kesterite-type Cu2MgSe4Sn was studied in optB88-vdW, where its volume equals 25.3 Å³/atom.
B2W3 (No. 127) was studied in PET-OMat-S (machine-learned potential), where its formation energy equals -0.26 eV/atom.